Computed values

## bcc chromium metal
r²SCAN results
magnetic moment: 0.0 μB/atom

## ordered Zr0.5Ti0.5O2 [No. 12]
r²SCAN results
density: 4.22 g/cm³
energy above competing phases: 72 meV/atom
cohesive energy: 7.09 eV/atom
expt.: Zr0.5Ti0.5O2 (orthorhombic, Pbcn): density = 5.15 g/cm³ (theoretical density from unit cell)